Simulation summary

Sn(CH3)4 + GeH4 → SnH(CH3)3 + GeH3CH3 (gas-phase ligand exchange) by r2SCAN-D4//ωB97X-D3(BJ) (remark: not checked against measurements) -> reaction enthalpy at 298 K -2.8 kJ/mol
gas-phase abstraction SiH(N(CH3)2)3 + Cl → Si(N(CH3)2)3 + HCl by PBE0-D3(BJ)//ωB97X-D3(BJ) -> reaction enthalpy at 298 K -48.2 kJ/mol
gas-phase abstraction Ti(CH3CH(CH3)O)4 + H → Ti(CH3CH(CH3)O)3(CH3C(CH3)O) + H2 by ωB97M-V//ωB97X-D3(BJ) (remark: this method missed its lab check on transition metals' reaction enthalpies) -> reaction enthalpy at 298 K -55.5 kJ/mol, Gibbs energy of reaction at 100 °C and 1 bar -65.6 kJ/mol, Gibbs energy of reaction at 200 °C and 1 bar -68.8 kJ/mol, Gibbs energy of reaction at 300 °C and 1 bar -72.2 kJ/mol, Gibbs energy of reaction at 400 °C and 1 bar -75.7 kJ/mol
gas-phase protolysis Ti(CH3)2Cp2 + HCl → Ti(CH3)2CpCl + CpH by ωB97M-V//ωB97X-D3(BJ) (remark: this method missed its lab check on transition metals' reaction enthalpies) -> reaction enthalpy at 298 K -22.1 kJ/mol, Gibbs energy of reaction at 100 °C and 1 bar -45.4 kJ/mol, Gibbs energy of reaction at 200 °C and 1 bar -51.6 kJ/mol, Gibbs energy of reaction at 300 °C and 1 bar -57.6 kJ/mol, Gibbs energy of reaction at 400 °C and 1 bar -63.5 kJ/mol
formation of SiH2(CH3)(N(CH3)2) and GaH(CH3)2 from SiH3N(CH3)2 and Ga(CH3)3 by gas-phase ligand exchange by PBE0-D3(BJ)//ωB97X-D3(BJ) (remark: not checked against measurements) -> reaction enthalpy at 298 K -15.5 kJ/mol
SiF(CH3)3 + Al(CH3)3 → Si(CH3)4 + Al(CH3)2F (gas-phase ligand exchange) by ωB97M-V//ωB97X-D3(BJ) (remark: not checked against measurements) -> reaction enthalpy at 298 K -43.2 kJ/mol, Gibbs energy of reaction at 100 °C and 1 bar -39.7 kJ/mol, Gibbs energy of reaction at 200 °C and 1 bar -39.2 kJ/mol, Gibbs energy of reaction at 300 °C and 1 bar -38.7 kJ/mol, Gibbs energy of reaction at 400 °C and 1 bar -38.3 kJ/mol
gas-phase protolysis Cu(hfac)(cod) + CH3OH → Cu(CH3O)(cod) + Hhfac, Hhfac: hexafluoroacetylacetone (enol), cod: 1,5-cyclooctadiene, hfac: hexafluoroacetylacetonate by PW6B95-D3(BJ)//ωB97X-D3(BJ) (remark: the same calculation in ωB97M-V missed its lab check on transition metals' reaction enthalpies) -> reaction enthalpy at 298 K 147.6 kJ/mol
gas-phase protolysis Ti(NH2)CpCl2 + NH3 → Ti(NH2)2CpCl + HCl by r2SCAN-D4//ωB97X-D3(BJ) (remark: the same calculation in ωB97M-V missed its lab check on transition metals' reaction enthalpies) -> reaction enthalpy at 298 K 95.3 kJ/mol
exchange reaction ZrF4(g) + Al(N(CH3)2)3(g) → Zr(N(CH3)2)F3(g) + Al(N(CH3)2)2F(g) by PBE0-D3(BJ)//ωB97X-D3(BJ) (remark: not checked against measurements) -> reaction enthalpy at 298 K -4.7 kJ/mol
protolytic elimination of HCl from Al(CH3O)2Cl + CH3OH to form Al(CH3O)3 in the gas phase by ωB97M-V//ωB97X-D3(BJ) -> reaction enthalpy at 298 K 25.1 kJ/mol, Gibbs energy of reaction at 100 °C and 1 bar 32.4 kJ/mol, Gibbs energy of reaction at 200 °C and 1 bar 35.0 kJ/mol, Gibbs energy of reaction at 300 °C and 1 bar 37.6 kJ/mol, Gibbs energy of reaction at 400 °C and 1 bar 40.1 kJ/mol
protolytic elimination of HF from HfCl3F + HCl to form HfCl4 in the gas phase by CCSD(T)//ωB97X-D3(BJ) (remark: the same calculation in ωB97M-V missed its lab check on transition metals' reaction enthalpies) -> reaction enthalpy at 298 K 20.6 kJ/mol
gas-phase ligand exchange SiBr4 + Al(N(CH3)2)3 → SiBr3N(CH3)2 + Al(N(CH3)2)2Br by PW6B95-D3(BJ)//ωB97X-D3(BJ) (remark: not checked against measurements) -> reaction enthalpy at 298 K -75.8 kJ/mol
oxidative addition RhH(CO)3(g) + CH3OH(g) → RhH2(CH3O)(CO)3(g) by CCSD(T)//ωB97X-D3(BJ) (remark: the same calculation in ωB97M-V missed its lab check on transition metals' reaction enthalpies) -> reaction enthalpy at 298 K 67.9 kJ/mol
the gas-phase protolysis Hf(CH3O)(NH2)3 + NH3 → Hf(NH2)4 + CH3OH by CCSD(T)//ωB97X-D3(BJ) (remark: the same calculation in ωB97M-V missed its lab check on transition metals' reaction enthalpies) -> reaction enthalpy at 298 K 78.6 kJ/mol
insertion reaction Ta(CH3)3Cl2 + SiF2 → Ta(SiF2CH3)(CH3)2Cl2 in the gas phase by r2SCAN-D4//ωB97X-D3(BJ) (remark: the same calculation in ωB97M-V missed its lab check on transition metals' reaction enthalpies) -> reaction enthalpy at 298 K -162.8 kJ/mol
the gas-phase protolysis MoCl2F4 + HCl → MoCl3F3 + HF by PW6B95-D3(BJ)//ωB97X-D3(BJ) (remark: the same calculation in ωB97M-V missed its lab check on transition metals' reaction enthalpies) -> reaction enthalpy at 298 K 14.9 kJ/mol
protolytic elimination of CH4 from Sn(CH3)(OH)3 + H2O to form Sn(OH)4 in the gas phase by ωB97M-V//ωB97X-D3(BJ) -> reaction enthalpy at 298 K -26.3 kJ/mol, Gibbs energy of reaction at 100 °C and 1 bar -21.2 kJ/mol, Gibbs energy of reaction at 200 °C and 1 bar -20.1 kJ/mol, Gibbs energy of reaction at 300 °C and 1 bar -19.0 kJ/mol, Gibbs energy of reaction at 400 °C and 1 bar -18.0 kJ/mol
the gas-phase protolysis NiHCl + H2 → NiH2 + HCl by PW6B95-D3(BJ)//ωB97X-D3(BJ) (remark: the same calculation in ωB97M-V missed its lab check on transition metals' reaction enthalpies; a ground state's spin is unsure) -> reaction enthalpy at 298 K 140.7 kJ/mol
gas-phase protolysis Ti(N(CH3)2)2Cl2 + HCl → Ti(N(CH3)2)Cl3 + HN(CH3)2 by PBE0-D3(BJ)//ωB97X-D3(BJ) (remark: the same calculation in ωB97M-V missed its lab check on transition metals' reaction enthalpies) -> reaction enthalpy at 298 K -49.7 kJ/mol
InCl3 + GeH4 → InHCl2 + GeH3Cl (gas-phase ligand exchange) by PBE0-D3(BJ)//ωB97X-D3(BJ) (remark: not checked against measurements) -> reaction enthalpy at 298 K 21.2 kJ/mol
protolytic elimination of CH4 from Ga(CH3O)2(CH3) + CH3OH to form Ga(CH3O)3 in the gas phase by ωB97M-V//ωB97X-D3(BJ) -> reaction enthalpy at 298 K -49.0 kJ/mol, Gibbs energy of reaction at 100 °C and 1 bar -39.0 kJ/mol, Gibbs energy of reaction at 200 °C and 1 bar -35.7 kJ/mol, Gibbs energy of reaction at 300 °C and 1 bar -32.2 kJ/mol, Gibbs energy of reaction at 400 °C and 1 bar -28.5 kJ/mol
protolytic elimination of HI from TaI5 + H2O2 to form Ta(OOH)I4 in the gas phase by PW6B95-D3(BJ)//ωB97X-D3(BJ) (remark: the same calculation in ωB97M-V missed its lab check on transition metals' reaction enthalpies) -> reaction enthalpy at 298 K -26.2 kJ/mol
protolytic elimination of CH4 from Al(CH3)ClF + HF to form AlClF2 in the gas phase by CCSD(T)//ωB97X-D3(BJ) -> reaction enthalpy at 298 K -166.7 kJ/mol
gas-phase ligand exchange Ni(tmeda)Cl2 + SiH2I2 → Ni(tmeda)ClI + SiH2ClI, tmeda: tetramethylethylenediamine by r2SCAN-D4//ωB97X-D3(BJ) (remark: not checked against measurements) -> reaction enthalpy at 298 K -29.2 kJ/mol
gas-phase protolysis Hf(N(CH3)2)4 + H2O2 → Hf(N(CH3)2)3(OOH) + HN(CH3)2 by ωB97M-V//ωB97X-D3(BJ) (remark: this method missed its lab check on transition metals' reaction enthalpies) -> reaction enthalpy at 298 K -80.7 kJ/mol, Gibbs energy of reaction at 100 °C and 1 bar -82.2 kJ/mol, Gibbs energy of reaction at 200 °C and 1 bar -83.3 kJ/mol, Gibbs energy of reaction at 300 °C and 1 bar -84.6 kJ/mol, Gibbs energy of reaction at 400 °C and 1 bar -85.9 kJ/mol
the gas-phase ligand exchange Pt(CH3)2(cod) + Al(N(CH3)2)3 → Pt(N(CH3)2)(CH3)(cod) + Al(N(CH3)2)2(CH3), cod: 1,5-cyclooctadiene by PBE0-D3(BJ)//ωB97X-D3(BJ) (remark: not checked against measurements) -> reaction enthalpy at 298 K 75.5 kJ/mol
the gas-phase protolysis SiI3CH3 + HI → SiI4 + CH4 by CCSD(T)//ωB97X-D3(BJ) -> reaction enthalpy at 298 K -57.6 kJ/mol
GeH4 + TiCl4 → GeH3Cl + TiHCl3 (gas-phase ligand exchange) by PBE0-D3(BJ)//ωB97X-D3(BJ) (remark: not checked against measurements) -> reaction enthalpy at 298 K 108.5 kJ/mol
gas-phase protolysis Pt(MeCp)(CH3)I2 + HI → Pt(MeCp)I3 + CH4 by r2SCAN-D4//ωB97X-D3(BJ) (remark: the same calculation in ωB97M-V missed its lab check on transition metals' reaction enthalpies) -> reaction enthalpy at 298 K -81.8 kJ/mol
gas-phase abstraction Co(EtCp)2 + CH3 → Co(cyclo[C(CHCH3)CHCHCHCH])(EtCp) + CH4 by PW6B95-D3(BJ)//ωB97X-D3(BJ) (remark: the same calculation in ωB97M-V missed its lab check on transition metals' reaction enthalpies) -> reaction enthalpy at 298 K -80.3 kJ/mol
gas-phase protolysis Nb((CH3)3CN)(N(CH3)2)3 + HI → Nb((CH3)3CN)(N(CH3)2)2I + HN(CH3)2 by PW6B95-D3(BJ)//ωB97X-D3(BJ) (remark: the same calculation in ωB97M-V missed its lab check on transition metals' reaction enthalpies) -> reaction enthalpy at 298 K -102.7 kJ/mol
the gas-phase protolysis MoO2(NH2)Br + NH3 → MoO2(NH2)2 + HBr by PBE0-D3(BJ)//ωB97X-D3(BJ) (remark: the same calculation in ωB97M-V missed its lab check on transition metals' reaction enthalpies) -> reaction enthalpy at 298 K 67.4 kJ/mol